Simulation summary

With PBE, we obtain for Ti$_{6}$RhGa (Pm$\bar{3}$, no. 200) an energy relative to competing phases of 35 meV atom⁻¹.

With r2SCAN+rVV10, we obtain for Pb$_{2}$ZnF$_{6}$ (Aea2, no. 41) a net magnetization of 0.00 Bohr magnetons per atom.

Calculations on Pt8Pb (I4/mmm) with PBE yield a theoretical density of 19.82 g/cm3, an energy relative to competing phases of 58 meV atom⁻¹, a crystal binding energy relative to isolated atoms of 5.24 eV atom⁻¹ and a N(E$_{F}$) of 1.21 per eV per atom.

With r2SCAN0, we obtain for SrSiF$_{6}$ (strontium hexafluorosilicate) (R$\bar{3}$m, no. 166) a calculated minimum direct band gap of 11.64 eV, a theoretical density of 4.16 g/cm3 and an energy relative to competing phases of -117 meV atom⁻¹.

With HSE06, we obtain for Li$_{2}$HgS$_{2}$ (P$\bar{4}$m2, no. 115) a calculated minimum direct band gap of 1.96 eV.

Calculations on PSF$_{3}$ (thiophosphoryl fluoride) (P$\bar{3}$m1, no. 164) with r2SCAN+D4 yield a calculated minimum direct band gap of 5.55 eV.

With r2SCAN, we obtain for RbPbBr$_{3}$ (rubidium lead bromide) (Pnma, no. 62) a V/N of 36.1 Å³/atom.

Calculations on FeO2H (P63/mmc) with r2SCAN+rVV10 yield a largest atomic magnetic moment of 3.91 μB, a volume magnetization μ$_{0M}$ of 0.00 T and an energy gain of the FM state over the most stable alternative spin configuration of -56 meV per magnetic atom. Measurements on FeO2H (α (goethite), Pnma) find an ordered moment of 4 μB (for Fe). Measurements on FeO2H (α, goethite, Pnma) find a saturation magnetisation of 0.0025 T (298 K, approximate, weak ferromagnetism of antiferromagnet).

Calculations on Hf$_{2}$O(PO$_{4}$)$_{2}$ (hafnium oxide phosphate) (I4/m, no. 87) with r2SCAN yield a theoretical density of 3.52 g/cm3, an energy relative to competing phases of 85 meV atom⁻¹ and a crystal binding energy relative to isolated atoms of 6.50 eV atom⁻¹.

With GW (G0W0@r2SCAN), we obtain for HB$_{3}$O$_{5}$ (P2$_{1}$, no. 4) a calculated E$_{gap}$ of 11.40 eV.

Calculations on Ta$_{4}$WNi$_{2}$Os (Pmma, no. 51) with PBE yield a theoretical density of 16.22 g/cm3, an energy relative to competing phases of 11 meV atom⁻¹, a crystal binding energy relative to isolated atoms of 7.65 eV atom⁻¹ and a N(E$_{F}$) of 0.40 per eV per atom.

With HSE06, we obtain for beta-tin germanium a theoretical density of 6.50 g/cm3. When Ge (diamond type, Fd-3m) is measured, the density is 5.35 g/cm³.